First-principles data

Calculations on Cr3MoRu2 (R-3m) with HSE12s yield a longitudinal sound velocity vl (polycrystalline) of 6.848 km/s, a S-wave velocity of the polycrystalline material of 3.574 km/s and a Debye temperature derived from elastic moduli of 511.5 K.

Calculations on LuZrZn₆ (#187) with MACE-MPA-0 (machine-learned potential) yield an atomic volume of 17 Å3/atom.

Calculations on Cd₃Hg₂Se₂Te₃ (#160) with r2SCAN+D3(BJ) yield an atomic volume of 32 Å3/atom.

With HISS+SOC, we obtain for Al₂S₂Se (#9) a calculated Eg^dir of 4.603 eV, a hole effective mass mh* harmonically averaged over directions of 1.565 m0, an arithmetic mean of the Voigt and Reuss shear moduli of 23.84 GPa, a polycrystalline Young's modulus (Hill) of 57.36 GPa, a VRH Poisson's ratio of 0.203 and a longitudinal sound velocity vl (polycrystalline) of 4.755 km/s.

Calculations on AlB₂N₃ (#119) with PBEsol yield a lowest zone-center optical phonon frequency (negative if imaginary) of 330.2 cm⁻¹, a directionally averaged lattice thermal conductivity κL at room temperature of 191.5 W/m·K, a lattice thermal conductivity perpendicular to the c axis at room temperature of 221.0 W/m·K and an average lattice thermal conductivity of the isotopically pure crystal at room temperature of 205.0 W/m·K.

With r2SCAN+D3(BJ), we obtain for Zn3Ga3Te2SeI3 (P31m) (remark: without LO-TO splitting) a highest Γ-point phonon frequency of 286 cm⁻¹.

With PBEsol, we obtain for Ga₃AsSb₂ (#156) an atomic volume of 27 Å3/atom.

Calculations on AuScO2 (R-3m) with MACE-MPA-0 (machine-learned potential) yield a formation enthalpy of -2.3 eV/atom.

With r2SCAN+rVV10, we obtain for Sc₂CrAuC (#123) (at 4 GPa) (remark: doubtful: differences from other cells or methods may come from unequal k-meshes, smearings or other settings) a largest local spin magnetic moment μ_spin of 2.273 μB.

Calculations on Rb2LiAsF6 (Fm-3m) with PET-MAD-S 1.6 (machine-learned potential) yield an atomic volume of 15 Å3/atom.

With vdW-DF-cx, we obtain for In₂SrF₄ (#139) a hole effective mass mh* harmonically averaged over directions of 1.188 m0, an arithmetic mean of the Voigt and Reuss shear moduli of 18.34 GPa, a polycrystalline Young's modulus (Hill) of 45.43 GPa, a C11 of 58.64 GPa and a C12 of 30.45 GPa.

With PBEsol, we obtain for TiNbSi₂ (#71) (in the TiVSi₂ lattice) a bulk resistivity at room temperature of 18 μΩ-cm.